compound  system  functional  remark  result
RP Sr5Hf4O13  Cmc2_1 (No. 36), relaxed to zero stress, a ≤ b along the ideal RP parent axes  LDA  this method missed its lab check  lattice constant a 4.043 Å; lattice constant b 4.043 Å; lattice constant c 36.686 Å; volume per formula unit 299.78 Å³
BaTiO3-based perovskite alloy with 1 La on the Ba sublattice and 1 Sc on the Ti sublattice per 8 formula units  single SQS, zero stress, space group R3m, pseudocubic axes a ≤ b ≤ c  r2SCAN+rVV10  not checked against measurements  lattice constant a 4.008 Å; lattice constant b 4.008 Å; lattice constant c 4.008 Å; volume per formula unit 64.36 Å³; mean bond angle at the anions that join octahedra 172.5 degrees; largest deviation of a cell angle from 90° 0.2 degrees